Calculated properties

* copper aluminum silicide Cu6AlSi (P-6m2, No. 187), spin-orbit: if heavy: r2SCAN meta-GGA ρ(300 K) for 8 nm × 8 nm wire (r2SCAN, SOC-corrected where applicable) 12.6 μΩ·cm
* Li2PdAg2 intermetallic (R-3m, No. 166): r2SCAN meta-GGA net magnetic moment μ 0.00 μB per atom
* AgHgZnInSeS3 (Pc): r2SCAN meta-GGA calculated smallest valence-to-conduction band separation at the same k-point 0.83 eV
* W2NbLa2TlO12 (C2/c, No. 15): r2SCAN meta-GGA net magnetic moment μ 0.00 μB per atom
* titanium tantalum nitride Ti2Ta2N5 (C2/m, No. 12): r2SCAN meta-GGA spectral width of the hyperbolic region 0.00 eV, C* 27, L* 70, color coordinate a* 14, b* (yellowness/blueness) 23, lowest of the three principal plasma energies 3.88 eV
* pyrite-type GeO2, (111) surface plane: r2SCAN meta-GGA ionization potential 8.03 eV
* Ti2ScB4N (R3m, No. 160): r2SCAN meta-GGA density ρ 4.45 g/cm^3, cohesive energy E_c 6.66 eV atom⁻¹, density of states at the Fermi level 0.116 per eV per atom
* molybdenum silicide MoSi2 (P6_222, No. 180): r2SCAN meta-GGA density ρ 6.32 g/cm^3, cohesive energy E_c 5.44 eV atom⁻¹ [measured: MoSi2 (I4/mmm): density = 6.2 g/cm³ (ceramic, true density)]
* protactinium selenide Pa2Se (P4/nmm, No. 129): r2SCAN meta-GGA density ρ 12.06 g/cm^3, decomposition energy (negative if stable) 220 meV per atom, cohesive energy E_c 5.78 eV atom⁻¹, density of states at the Fermi level 1.72 per eV per atom
* Sc2Se3 (Fddd): r2SCAN meta-GGA net magnetic moment μ 0.00 μB per atom
* tungsten sulfide W2S7 (P3m1, No. 156): HSE06+D3 calculated smallest valence-to-conduction band separation at the same k-point 1.94 eV, calculated band gap with SOC 1.75 eV, density ρ 5.86 g/cm^3, decomposition energy (negative if stable) 61 meV per atom
* NF3 (I-43d, No. 220), (321) surface plane: r²SCAN+rVV10 specific surface energy 0.07 J m-2
* NbCoSn intermetallic (F-43m, No. 216), (111) surface plane, spin-paired calculation: r2SCAN meta-GGA (remark: may be polar) specific surface energy 2.17 J m-2
* SnGaCo4MnCr (P4/mmm, No. 123): r2SCAN meta-GGA (remark: the magnetic order is undecided) net magnetic moment μ 1.06 μB per atom
* Cu5AgAl6Si11P20Se4 (P1): MPB, on r²SCAN with the gap of HSE06 min. pitch of two adjacent waveguides operating at 1310 nm 1003 nm
* CoRuSi2 (P21), gap: own, wavelength: 193, period: 100, width: 30, height: 150: r²SCAN, with independent particles real part of the film's complex refractive index at 193 nm 2.80, film extinction coefficient at 193 nm 2.35